Computed values

## β-cuprous mercuric iodide, uniaxially strained by +3% along [001]
GFN1-xTB (tight binding) results
lowest zone-centre optic mode frequency (negative when imaginary): 54.04 1/cm